Simulation summary

We ran r2SCAN with semicore states on an O atom (bonded to 1 Ga and 3 Zn at 1.91 to 2.04 Å) in amorphous Ga-Zn oxide (Ga:Zn = 1:2) (defect-free, quenched sample 5) (remark: such values missed their lab check; a learned potential made the glass) and found that its quadrupole coupling C_Q of ¹⁷O is -1.84 MHz.
When an F atom (bonded to W, and to Co of the surface; F-W 1.99 Å, F-surface Co 2.09 Å; one of 2 alike) of intact adsorbed WF6 on clean Co(0001) surface (coverage = 1.19/nm2) is calculated with r2SCAN ΔSCF on r2SCAN+rVV10 geometries (remark: not checked against measurements; partly dissociated, with a bond stretched by over 18%), the core-level F 1s binding-energy shift (relative to F bonded to W in gaseous WF6, after adding the adsorbate-free surface's work function) is -4.41 eV, the initial-state part of the F 1s shift (relative to F bonded to W in gaseous WF6, after adding the adsorbate-free surface's work function) is -1.55 eV and the final-state (screening) part of the F 1s shift (relative to F bonded to W in gaseous WF6, after adding the adsorbate-free surface's work function) is -2.86 eV.